Computed values

Calculations on the (100) surface plane of orthorhombic SrS3 [Aea2, no. 41] (thickness t = 10.1 Å) with MS-B86bl yield a surface energy σ of 0.20 J m⁻². With DFT-PBEsol, we obtain for the (001) surface plane of pyrite CoS2 (thickness t = 8.1 Å) a surface energy σ of 0.54 J m⁻². Calculations on the (101) surface plane of tetragonal YB4 [P4/mbm, no. 127] (thickness t = 6.9 Å) with DFT (r2SCAN) yield a surface energy σ of 2.39 J m⁻². With MACE-MPA-0 (machine-learned potential), we obtain for the (100) surface of FeRhCu2 [I-4m2] (3.7 Å film) a surface energy σ of 1.61 J m⁻².